First-principles data

Within PET-OMAD-S (machine-learned potential), tetragonal TiRuAl₅ (P4/mmm, no. 123) is found to have a volume of 15.9 Å³ per atom.

Within SevenNet-l3i5 (machine-learned potential), rhombohedral CaGa₂B₂O₇ (R32, no. 155) is found to have a volume of 14.2 Å³ per atom.